Simulation summary

formula, system, method, remark, result
gas-phase reaction As(NH2)3 → As(NH2)2 + NH2, -, a collision-limit estimate on ωB97M-V//PBE0-D3(BJ), not checked against measurements, log10 of the upper limit to the high-pressure-limit rate constant (s⁻¹) at 200 °C -13.7; log10 of the upper limit to the high-pressure-limit rate constant (s⁻¹) at 300 °C -8.1; log10 of the upper limit to the high-pressure-limit rate constant (s⁻¹) at 400 °C -4.1
gas-phase reaction [WBr5]2 → 2 WBr5, -, a collision-limit estimate on r2SCAN-D4//PBE0-D3(BJ), not checked against measurements; a ground state's spin is unsure; spin-orbit coupling is treated only roughly; at the collision or kT/h limit, log10 of the upper limit to the high-pressure-limit rate constant (s⁻¹) at 200 °C 13.0; log10 of the upper limit to the high-pressure-limit rate constant (s⁻¹) at 300 °C 13.1
the gas-phase reaction [InMe2Cl]2 → 2 InMe2Cl, -, a collision-limit estimate on PBE0-D3(BJ), not checked against measurements, log10 of the upper limit to the high-pressure-limit rate constant (s⁻¹) at 200 °C 3.7; log10 of the upper limit to the high-pressure-limit rate constant (s⁻¹) at 300 °C 6.3; log10 of the upper limit to the high-pressure-limit rate constant (s⁻¹) at 400 °C 8.0
gas-phase reaction ZrF4(py) → ZrF4 + pyridine, py: pyridine, a collision-limit estimate on PBE0-D3(BJ), not checked against measurements, log10 of the upper limit to the high-pressure-limit rate constant (s⁻¹) at 200 °C 6.9; log10 of the upper limit to the high-pressure-limit rate constant (s⁻¹) at 300 °C 8.7; log10 of the upper limit to the high-pressure-limit rate constant (s⁻¹) at 400 °C 10.1
gas-phase reaction Ir(EtCp)(cod) → Ir(cod) + EtCp, "cod: 1,5-cyclooctadiene", a collision-limit estimate on ωB97M-V//PBE0-D3(BJ), not checked against measurements, log10 of the upper limit to the high-pressure-limit rate constant (s⁻¹) at 200 °C -31.7; log10 of the upper limit to the high-pressure-limit rate constant (s⁻¹) at 300 °C -22.4; log10 of the upper limit to the high-pressure-limit rate constant (s⁻¹) at 400 °C -15.9
gas-phase reaction Mo(C6H6)2 → Mo(C6H6) + C6H6, -, a collision-limit estimate on ωB97M(2)//PBE0-D3(BJ), not checked against measurements, log10 of the upper limit to the high-pressure-limit rate constant (s⁻¹) at 200 °C -22.1; log10 of the upper limit to the high-pressure-limit rate constant (s⁻¹) at 300 °C -14.9; log10 of the upper limit to the high-pressure-limit rate constant (s⁻¹) at 400 °C -9.9
gas-phase reaction GaCl3(NH2Me) → GaCl3 + MeNH2, -, a collision-limit estimate on PBE0-D3(BJ), not checked against measurements, log10 of the upper limit to the high-pressure-limit rate constant (s⁻¹) at 200 °C 1.9; log10 of the upper limit to the high-pressure-limit rate constant (s⁻¹) at 300 °C 4.7; log10 of the upper limit to the high-pressure-limit rate constant (s⁻¹) at 400 °C 6.7
gas-phase reaction Cu(hfac)2(thf) → Cu(hfac)2 + THF, "hfac: hexafluoroacetylacetonato, thf: tetrahydrofuran", a collision-limit estimate on ωB97M(2)//PBE0-D3(BJ), not checked against measurements, log10 of the upper limit to the high-pressure-limit rate constant (s⁻¹) at 200 °C 11.6; log10 of the upper limit to the high-pressure-limit rate constant (s⁻¹) at 300 °C 12.9